Calculated properties

compound; system; theory; remark; VBM of the upper half of the slab vs. vacuum [eV]; local LUMO energy in the slab's upper half (vacuum level as zero) [eV]
Si(111):H, one H on each top Si atom, after substituting F for 2.6 H per nm²; 1.15 nm^2 surface supercell; r2SCAN+rVV10; this method missed its lab check on level shifts; -5.51; -4.25